Computed values

r²SCAN+U run on Cr₂VO₅ (C2/c, No. 15) finished: calculated minimum direct energy gap = 0.30 eV
r2SCAN run on Ba₃Zn₃Sc₂S₉ (C2/c, No. 15), non-spin-polarized finished: calculated minimum direct energy gap = 2.39 eV